amorphous In-Ga oxide (In:Ga = 2:1), O atom (bonded to 3 Ga; 3.45 Å from the defect) at an O vacancy (charge +2; the missing O was bonded to 3 Ga; nearest metals Ga at 2.2 Å, Ga at 2.5 Å, Ga at 2.6 Å, Ga at 2.8 Å and Ga at 3.1 Å) by r2SCAN meta-GGA (remark: not checked against measurements; a learned potential made the glass; the structure isn't a minimum in HSE06; without the cell's charged background, about 0.2 eV higher per unit of positive charge; with the core hole its sign may differ) => O 1s binding energy shift without final-state effects, relative to the O average in the defect-free film 0.77 eV, initial-state O 1s core-level binding energy shift relative to the same atom in the defect-free structure -0.13 eV
a-InGaZnO (In:Ga:Zn = 3:2:1), O atom (bonded to 1 In, 1 Ga and 1 Zn; 2.79 Å from the defect) at an O vacancy holding one H (charge +1; as H on metal; the missing O was bonded to 1 Ga and 3 Zn; nearest metals Ga at 1.8 Å, Zn at 2.1 Å, Zn at 2.4 Å, Zn at 2.5 Å and In at 3.2 Å) by r2SCAN meta-GGA (remark: not checked against measurements; a learned potential made the glass; without the cell's charged background, about 0.2 eV higher per unit of positive charge; with the core hole its sign may differ) => O 1s binding energy shift without final-state effects, relative to the O average in the defect-free film -0.08 eV, initial-state O 1s core-level binding energy shift relative to the same atom in the defect-free structure 0.02 eV
amorphous Ga2O3 (a-Ga2O3), O atom (bonded to 3 Ga; 2.76 Å from the defect) at interstitial H (charge +1; as a hydroxyl; nearest metals Ga at 2.4 Å, Ga at 2.4 Å, Ga at 2.5 Å, Ga at 2.5 Å and Ga at 2.6 Å) by r2SCAN meta-GGA (remark: not checked against measurements; a learned potential made the glass; without the cell's charged background, about 0.2 eV higher per unit of positive charge; with the core hole its sign may differ) => O 1s binding energy shift without final-state effects, relative to the O average in the defect-free film -0.55 eV, initial-state O 1s core-level binding energy shift relative to the same atom in the defect-free structure 0.20 eV
amorphous Ga-Zn oxide (Ga:Zn = 5:1), O atom (bonded to 3 Ga; 3.36 Å from the defect) at interstitial H (charge -1; as a hydroxyl; nearest metals Ga at 2.4 Å, Ga at 2.5 Å, Ga at 2.5 Å, Ga at 2.7 Å and Ga at 2.9 Å) by r2SCAN meta-GGA (remark: not checked against measurements; a learned potential made the glass; metals trap two of the electrons; includes a lasting rearrangement of the glass; without the cell's charged background, about 0.2 eV higher per unit of positive charge; with the core hole its sign may differ) => O 1s binding energy shift without final-state effects, relative to the O average in the defect-free film 0.01 eV, initial-state O 1s core-level binding energy shift relative to the same atom in the defect-free structure -0.49 eV
amorphous In-Ga-Zn oxide (In:Ga:Zn = 2:3:1), O atom (bonded to 1 In, 1 Ga and 1 Zn; 3.40 Å from the defect) at an O vacancy holding one H (charge +1; as H on metal; the missing O was bonded to 2 In and 2 Ga; nearest metals Ga at 1.9 Å, In at 2.3 Å, Ga at 2.5 Å, In at 2.8 Å and Ga at 3.6 Å) by r2SCAN meta-GGA (remark: not checked against measurements; a learned potential made the glass; without the cell's charged background, about 0.2 eV higher per unit of positive charge; with the core hole its sign may differ) => O 1s binding energy shift without final-state effects, relative to the O average in the defect-free film -0.27 eV, initial-state O 1s core-level binding energy shift relative to the same atom in the defect-free structure 0.15 eV
non-crystalline Ga-Zn oxide of metal composition Ga:Zn = 1:2, O atom (bonded to 3 Zn; 3.44 Å from the defect) at interstitial H (charge -1; as a hydroxyl; nearest metals Zn at 2.4 Å, Ga at 2.6 Å, Zn at 2.6 Å, Ga at 2.6 Å and Zn at 3.0 Å) by r2SCAN meta-GGA (remark: not checked against measurements; a learned potential made the glass; metals trap two of the electrons, and in HSE06 such forms are almost never as stable as charge +1; without the cell's charged background, about 0.2 eV higher per unit of positive charge; with the core hole its sign may differ) => O 1s binding energy shift without final-state effects, relative to the O average in the defect-free film -0.65 eV, initial-state O 1s core-level binding energy shift relative to the same atom in the defect-free structure -0.39 eV
a-InGaZnO (In:Ga:Zn = 2:1:3), O atom (bonded to 4 Zn; 3.29 Å from the defect) at an O vacancy (charge +2; the missing O was bonded to 2 In and 2 Zn; nearest metals Zn at 1.8 Å, In at 2.6 Å, Zn at 2.6 Å, In at 2.7 Å and In at 3.4 Å) by r2SCAN meta-GGA (remark: not checked against measurements; a learned potential made the glass; includes a lasting rearrangement of the glass; without the cell's charged background, about 0.2 eV higher per unit of positive charge; with the core hole its sign may differ) => O 1s binding energy shift without final-state effects, relative to the O average in the defect-free film -0.28 eV, initial-state O 1s core-level binding energy shift relative to the same atom in the defect-free structure -0.32 eV
a-InGaZnO (In:Ga:Zn = 1:1:2), O atom (bonded to 2 Ga and 1 Zn; 3.54 Å from the defect) at an O vacancy with one H 2.2 Å away (charge -1; as H on metal; the missing O was bonded to 2 Ga and 1 Zn; the metals nearest to the vacant site are Ga at 1.6 Å, Zn at 1.7 Å, Ga at 2.7 Å, Zn at 3.1 Å and Zn at 3.2 Å) by r2SCAN meta-GGA (remark: not checked against measurements; a learned potential made the glass; metals trap two of the electrons, and in HSE06 such forms are almost never as stable as charge +1; includes a lasting rearrangement of the glass; without the cell's charged background, about 0.2 eV higher per unit of positive charge; with the core hole its sign may differ) => O 1s binding energy shift without final-state effects, relative to the O average in the defect-free film -0.07 eV, initial-state O 1s core-level binding energy shift relative to the same atom in the defect-free structure 0.12 eV
melt-quenched amorphous InGaZnO4 (quench rate 270 K/ps), O atom (bonded to 1 In, 1 Ga and 2 Zn; 3.78 Å from the defect) at an O vacancy (charge +2; the missing O was bonded to 1 In and 2 Ga; nearest metals Ga at 2.0 Å, In at 2.1 Å, In at 2.8 Å, Ga at 3.0 Å and Ga at 3.1 Å) by r2SCAN meta-GGA (remark: not checked against measurements; a learned potential made the glass; without the cell's charged background, about 0.2 eV higher per unit of positive charge; with the core hole its sign may differ) => O 1s binding energy shift without final-state effects, relative to the O average in the defect-free film 0.57 eV, initial-state O 1s core-level binding energy shift relative to the same atom in the defect-free structure 0.04 eV
amorphous In-Ga-Zn oxide (In:Ga:Zn = 3:1:1), O atom (bonded to 3 In and 1 Ga; 2.77 Å from the defect) at an O vacancy holding two H (charge +2; as one H on metal and a hydroxyl; the missing O was bonded to 4 In; nearest metals In at 2.1 Å, In at 2.5 Å, In at 2.6 Å, In at 3.1 Å and In at 3.7 Å) by r2SCAN meta-GGA (remark: not checked against measurements; a learned potential made the glass; without the cell's charged background, about 0.2 eV higher per unit of positive charge; with the core hole its sign may differ) => O 1s binding energy shift without final-state effects, relative to the O average in the defect-free film 0.86 eV, initial-state O 1s core-level binding energy shift relative to the same atom in the defect-free structure 0.23 eV
non-crystalline In-Zn oxide of metal composition In:Zn = 1:5, O atom (bonded to 1 In and 2 Zn; to 1 In and 3 Zn without the defect; 3.37 Å from the defect) at an O vacancy (charge +2; the missing O was bonded to 3 In and 1 Zn; nearest metals In at 2.3 Å, In at 2.4 Å, In at 2.7 Å, Zn at 2.8 Å and Zn at 3.2 Å) by r2SCAN meta-GGA (remark: not checked against measurements; a learned potential made the glass; without the cell's charged background, about 0.2 eV higher per unit of positive charge; with the core hole its sign may differ) => O 1s binding energy shift without final-state effects, relative to the O average in the defect-free film -0.09 eV, initial-state O 1s core-level binding energy shift relative to the same atom in the defect-free structure 0.16 eV
a-InGaZnO (In:Ga:Zn = 4:1:1), O atom (bonded to 3 In; 3.22 Å from the defect) at an O vacancy (charge 0; the missing O was bonded to 4 In; nearest metals In at 2.0 Å, In at 2.1 Å, In at 2.5 Å, In at 2.7 Å and Ga at 3.4 Å) by r2SCAN meta-GGA (remark: not checked against measurements; a learned potential made the glass; with the core hole its sign may differ) => O 1s binding energy shift without final-state effects, relative to the O average in the defect-free film 0.02 eV, initial-state O 1s core-level binding energy shift relative to the same atom in the defect-free structure 0.06 eV
non-crystalline In-Ga oxide of metal composition In:Ga = 1:2, O atom (bonded to 2 In and 1 Ga; 3.08 Å from the defect) at an O vacancy holding one H (charge +1; as H on metal; the missing O was bonded to 1 In and 2 Ga; nearest metals Ga at 1.7 Å, In at 2.2 Å, Ga at 2.4 Å, In at 3.2 Å and Ga at 3.6 Å) by r2SCAN meta-GGA (remark: not checked against measurements; a learned potential made the glass; without the cell's charged background, about 0.2 eV higher per unit of positive charge; with the core hole its sign may differ) => O 1s binding energy shift without final-state effects, relative to the O average in the defect-free film -0.29 eV, initial-state O 1s core-level binding energy shift relative to the same atom in the defect-free structure -0.03 eV
a-InGaZnO (In:Ga:Zn = 1:4:1), O atom (neighbours Ga at 1.90 Å (which has 4 O), Ga at 1.93 Å (5 O), Ga at 2.01 Å (5 O), Zn at 2.05 Å (4 O); 2.34 Å from the defect) at an O vacancy (charge 0; the missing O was bonded to 1 In, 1 Ga and 2 Zn; nearest metals Zn at 1.7 Å, In at 1.7 Å, Zn at 1.8 Å, Ga at 2.4 Å and Ga at 3.6 Å) by r2SCAN meta-GGA (remark: not checked against measurements; a learned potential made the glass; with the core hole its sign may differ) => O 1s binding energy shift without final-state effects, relative to the O average in the defect-free film 0.99 eV, initial-state O 1s core-level binding energy shift relative to the same atom in the defect-free structure 0.59 eV
a-InGaZnO (In:Ga:Zn = 1:2:1), O atom (bonded to 2 In and 2 Ga; 2.73 Å from the defect) at an O vacancy with two H 2.2 and 4.7 Å away (charge +2; as one H on metal and a hydroxyl; the missing O was bonded to 2 In, 1 Ga and 1 Zn; the metals nearest to the vacant site are Zn at 2.0 Å, Ga at 2.1 Å, In at 2.5 Å, In at 2.9 Å and Ga at 3.2 Å) by r2SCAN meta-GGA (remark: not checked against measurements; a learned potential made the glass; without the cell's charged background, about 0.2 eV higher per unit of positive charge; with the core hole its sign may differ) => O 1s binding energy shift without final-state effects, relative to the O average in the defect-free film -0.03 eV, initial-state O 1s core-level binding energy shift relative to the same atom in the defect-free structure 0.06 eV
a-InGaZnO (In:Ga:Zn = 1:3:6), O atom (bonded to 4 Zn; 3.32 Å from the defect) at interstitial H (charge -1; as H on metal; nearest metals Zn at 1.6 Å, Zn at 1.8 Å, Ga at 2.5 Å, Zn at 3.1 Å and In at 3.2 Å) by r2SCAN meta-GGA (remark: not checked against measurements; a learned potential made the glass; usually not the lowest form at this charge; without the cell's charged background, about 0.2 eV higher per unit of positive charge; with the core hole its sign may differ) => O 1s binding energy shift without final-state effects, relative to the O average in the defect-free film -0.18 eV, initial-state O 1s core-level binding energy shift relative to the same atom in the defect-free structure 0.11 eV
non-crystalline In-Zn oxide of metal composition In:Zn = 5:1, O atom (bonded to 3 In; to 4 In without the defect; 3.11 Å from the defect) at interstitial H (charge -1; as a hydroxyl; nearest metals Zn at 2.5 Å, In at 2.7 Å, In at 2.9 Å, In at 2.9 Å and In at 3.1 Å) by r2SCAN meta-GGA (remark: not checked against measurements; a learned potential made the glass; it may ionize in a larger cell; metals trap two of the electrons, and in HSE06 such forms are almost never as stable as charge +1; includes a lasting rearrangement of the glass; without the cell's charged background, about 0.2 eV higher per unit of positive charge; with the core hole its sign may differ) => O 1s binding energy shift without final-state effects, relative to the O average in the defect-free film -0.52 eV, initial-state O 1s core-level binding energy shift relative to the same atom in the defect-free structure -0.78 eV
amorphous In-Ga oxide (In:Ga = 1:1), O atom (bonded to 2 In and 1 Ga; 2.69 Å from the defect) (the lower in shift of 2 such) at an O vacancy holding two H (charge 0; as two H on metals; the missing O was bonded to 3 In and 1 Ga; nearest metals In at 1.9 Å, In at 2.1 Å, Ga at 2.4 Å, In at 2.5 Å and In at 3.9 Å) by r2SCAN meta-GGA (remark: not checked against measurements; a learned potential made the glass; with the core hole its sign may differ) => O 1s binding energy shift without final-state effects, relative to the O average in the defect-free film -0.13 eV, initial-state O 1s core-level binding energy shift relative to the same atom in the defect-free structure -0.27 eV
non-crystalline In-Zn oxide of metal composition In:Zn = 1:2, O atom (bonded to 1 In and 3 Zn; 3.04 Å from the defect) at an O vacancy (charge +2; the missing O was bonded to 1 In and 3 Zn; nearest metals Zn at 1.6 Å, Zn at 2.2 Å, Zn at 2.2 Å, In at 3.2 Å and In at 3.3 Å) by r2SCAN meta-GGA (remark: not checked against measurements; a learned potential made the glass; includes a lasting rearrangement of the glass; without the cell's charged background, about 0.2 eV higher per unit of positive charge; with the core hole its sign may differ) => O 1s binding energy shift without final-state effects, relative to the O average in the defect-free film 0.29 eV, initial-state O 1s core-level binding energy shift relative to the same atom in the defect-free structure -0.18 eV
non-crystalline In-Zn oxide of metal composition In:Zn = 1:3, O atom (bonded to 2 In and 2 Zn; 3.14 Å from the defect) at an O vacancy (charge 0; the missing O was bonded to 1 In and 3 Zn; nearest metals Zn at 1.8 Å, Zn at 1.9 Å, In at 2.2 Å, Zn at 2.8 Å and Zn at 3.4 Å) by r2SCAN meta-GGA (remark: not checked against measurements; a learned potential made the glass; with the core hole its sign may differ) => O 1s binding energy shift without final-state effects, relative to the O average in the defect-free film 0.64 eV, initial-state O 1s core-level binding energy shift relative to the same atom in the defect-free structure 0.11 eV
non-crystalline In-Ga oxide of metal composition In:Ga = 1:5, O atom (bonded to 3 Ga; 3.86 Å from the defect) at an O vacancy with one H 3.0 Å away (charge -1; as H on metal; the missing O was bonded to 3 Ga; the metals nearest to the vacant site are Ga at 1.4 Å, Ga at 1.7 Å, Ga at 2.2 Å, Ga at 3.5 Å and Ga at 3.5 Å) by r2SCAN meta-GGA (remark: not checked against measurements; a learned potential made the glass; metals trap two of the electrons, and in HSE06 such forms are almost never as stable as charge +1; includes a lasting rearrangement of the glass; without the cell's charged background, about 0.2 eV higher per unit of positive charge; with the core hole its sign may differ) => O 1s binding energy shift without final-state effects, relative to the O average in the defect-free film 0.53 eV, initial-state O 1s core-level binding energy shift relative to the same atom in the defect-free structure -0.06 eV
non-crystalline Ga-Zn oxide of metal composition Ga:Zn = 1:5, O atom (bonded to 1 Ga and 3 Zn; 2.74 Å from the defect) at an O vacancy holding one H (charge +1; as H on metal; the missing O was bonded to 4 Zn; nearest metals Zn at 1.9 Å, Zn at 2.0 Å, Zn at 2.0 Å, Zn at 2.4 Å and Zn at 3.1 Å) by r2SCAN meta-GGA (remark: not checked against measurements; a learned potential made the glass; without the cell's charged background, about 0.2 eV higher per unit of positive charge; with the core hole its sign may differ) => O 1s binding energy shift without final-state effects, relative to the O average in the defect-free film 0.27 eV, initial-state O 1s core-level binding energy shift relative to the same atom in the defect-free structure 0.32 eV
non-crystalline In-Zn oxide of metal composition In:Zn = 2:1, O atom (bonded to 3 In and 1 Zn; 2.66 Å from the defect) at interstitial H (charge +1; as a hydroxyl; nearest metals Zn at 2.3 Å, In at 2.6 Å, In at 2.7 Å, In at 2.7 Å and In at 2.8 Å) by r2SCAN meta-GGA (remark: not checked against measurements; a learned potential made the glass; the structure isn't a minimum in HSE06; without the cell's charged background, about 0.2 eV higher per unit of positive charge; with the core hole its sign may differ) => O 1s binding energy shift without final-state effects, relative to the O average in the defect-free film 0.14 eV, initial-state O 1s core-level binding energy shift relative to the same atom in the defect-free structure -0.03 eV
a-InGaZnO (In:Ga:Zn = 2:1:1), O atom (bonded to 4 In; 3.65 Å from the defect) at interstitial H (charge +1; as a hydroxyl; nearest metals Zn at 2.6 Å, In at 2.7 Å, In at 3.0 Å, In at 3.0 Å and In at 3.0 Å) by r2SCAN meta-GGA (remark: not checked against measurements; a learned potential made the glass; includes a lasting rearrangement of the glass; without the cell's charged background, about 0.2 eV higher per unit of positive charge; with the core hole its sign may differ) => O 1s binding energy shift without final-state effects, relative to the O average in the defect-free film 0.47 eV, initial-state O 1s core-level binding energy shift relative to the same atom in the defect-free structure -0.27 eV
a-InGaZnO (In:Ga:Zn = 1:3:2), O atom (bonded to 1 Ga and 2 Zn; 1.68 Å from the defect) at an O vacancy holding two H (charge +2; as one H on metal and a hydroxyl; the missing O was bonded to 2 Ga and 2 Zn; nearest metals Zn at 1.5 Å, Ga at 1.9 Å, Zn at 2.2 Å, Ga at 2.3 Å and Ga at 3.3 Å) by r2SCAN meta-GGA (remark: not checked against measurements; a learned potential made the glass; without the cell's charged background, about 0.2 eV higher per unit of positive charge; with the core hole its sign may differ) => O 1s binding energy shift without final-state effects, relative to the O average in the defect-free film 0.10 eV, initial-state O 1s core-level binding energy shift relative to the same atom in the defect-free structure -0.19 eV
amorphous In-Zn oxide (In:Zn = 1:1), O atom (bonded to 2 In and 1 Zn; 3.23 Å from the defect) at interstitial H (charge +1; as a hydroxyl; nearest metals Zn at 2.5 Å, In at 2.6 Å, In at 2.6 Å, In at 2.7 Å and In at 3.1 Å) by r2SCAN meta-GGA (remark: not checked against measurements; a learned potential made the glass; includes a lasting rearrangement of the glass; without the cell's charged background, about 0.2 eV higher per unit of positive charge; with the core hole its sign may differ) => O 1s binding energy shift without final-state effects, relative to the O average in the defect-free film -0.24 eV, initial-state O 1s core-level binding energy shift relative to the same atom in the defect-free structure -0.20 eV
a-InGaZnO (In:Ga:Zn = 3:1:2), O atom (bonded to 3 In and 1 Zn; 3.94 Å from the defect) at an O vacancy holding two H (charge 0; as two H on metals; the missing O was bonded to 2 In, 1 Ga and 1 Zn; nearest metals In at 2.0 Å, In at 2.2 Å, Ga at 2.3 Å, Zn at 2.8 Å and Ga at 3.3 Å) by r2SCAN meta-GGA (remark: not checked against measurements; a learned potential made the glass; includes a lasting rearrangement of the glass; with the core hole its sign may differ) => O 1s binding energy shift without final-state effects, relative to the O average in the defect-free film 0.05 eV, initial-state O 1s core-level binding energy shift relative to the same atom in the defect-free structure -0.09 eV
non-crystalline In-Ga oxide of metal composition In:Ga = 3:1, O atom (bonded to 2 In and 2 Ga; 3.35 Å from the defect) at an O vacancy (charge 0; the missing O was bonded to 3 In; nearest metals In at 1.6 Å, In at 1.8 Å, In at 2.3 Å, Ga at 3.6 Å and In at 3.8 Å) by r2SCAN meta-GGA (remark: not checked against measurements; a learned potential made the glass; with the core hole its sign may differ) => O 1s binding energy shift without final-state effects, relative to the O average in the defect-free film 0.46 eV, initial-state O 1s core-level binding energy shift relative to the same atom in the defect-free structure -0.08 eV
a-InGaZnO (In:Ga:Zn = 4:2:3), O atom (bonded to 2 In and 2 Ga; to 1 In and 2 Ga without the defect; 3.38 Å from the defect) at an O vacancy (charge 0; the missing O was bonded to 2 In and 1 Zn; nearest metals In at 1.8 Å, Zn at 2.0 Å, In at 2.1 Å, In at 3.5 Å and Ga at 3.5 Å) by r2SCAN meta-GGA (remark: not checked against measurements; a learned potential made the glass; with the core hole its sign may differ) => O 1s binding energy shift without final-state effects, relative to the O average in the defect-free film 0.46 eV, initial-state O 1s core-level binding energy shift relative to the same atom in the defect-free structure -0.23 eV
a-InGaZnO (In:Ga:Zn = 10:1:1), O atom (bonded to 3 In; 3.67 Å from the defect) at interstitial H (charge -1; as a hydroxyl; nearest metals In at 2.4 Å, In at 2.5 Å, In at 2.7 Å, In at 2.9 Å and Ga at 3.2 Å) by r2SCAN meta-GGA (remark: not checked against measurements; a learned potential made the glass; it may ionize in a larger cell; metals trap two of the electrons, and in HSE06 such forms are almost never as stable as charge +1; includes a lasting rearrangement of the glass; without the cell's charged background, about 0.2 eV higher per unit of positive charge; with the core hole its sign may differ) => O 1s binding energy shift without final-state effects, relative to the O average in the defect-free film -0.31 eV, initial-state O 1s core-level binding energy shift relative to the same atom in the defect-free structure -0.41 eV
non-crystalline Ga-Zn oxide of metal composition Ga:Zn = 2:1, O atom (bonded to 2 Ga and 2 Zn; to 1 Ga and 2 Zn without the defect; 3.67 Å from the defect) at interstitial H (charge -1; as a hydroxyl; nearest metals Ga at 2.3 Å, Zn at 2.4 Å, Ga at 2.5 Å, Ga at 2.5 Å and Zn at 2.7 Å) by r2SCAN meta-GGA (remark: not checked against measurements; a learned potential made the glass; metals trap two of the electrons; includes a lasting rearrangement of the glass; without the cell's charged background, about 0.2 eV higher per unit of positive charge; with the core hole its sign may differ) => O 1s binding energy shift without final-state effects, relative to the O average in the defect-free film -0.54 eV, initial-state O 1s core-level binding energy shift relative to the same atom in the defect-free structure 0.29 eV
non-crystalline Ga-Zn oxide of metal composition Ga:Zn = 1:1, O atom (bonded to 1 Ga and 3 Zn; to 1 Ga and 2 Zn without the defect; 3.15 Å from the defect) at interstitial H (charge -1; as H on metal; nearest metals Zn at 1.6 Å, Zn at 1.7 Å, Ga at 2.8 Å, Ga at 3.3 Å and Zn at 3.4 Å) by r2SCAN meta-GGA (remark: not checked against measurements; a learned potential made the glass; usually not the lowest form at this charge; includes a lasting rearrangement of the glass; without the cell's charged background, about 0.2 eV higher per unit of positive charge; with the core hole its sign may differ) => O 1s binding energy shift without final-state effects, relative to the O average in the defect-free film 0.39 eV, initial-state O 1s core-level binding energy shift relative to the same atom in the defect-free structure 0.72 eV